Simulation summary

* thermal Pt ALD on a Pt(111) surface with MeCpPtMe3 as precursor and (CH3)3CNH2 as co-reactant, doses: 10 Pa for 2 s then 100 Pa for 10 s, with 5 s purges: a mean-field microkinetic model on r2SCAN+rVV10//rev-vdW-DF2 (worse than guessing on published processes) (remark: this model missed its lab check; the model has no sink for the precursor's carbon, so any that stays limits growth; no growth of Pt, with solid C favoured; that may be false, as this functional puts deposition too far uphill) net Pt growth per cycle (100 °C) 0.00 atoms/nm², net Pt growth per cycle (200 °C) 0.00 atoms/nm², net Pt growth per cycle (300 °C) 0.00 atoms/nm², net Pt growth per cycle (400 °C) 0.00 atoms/nm²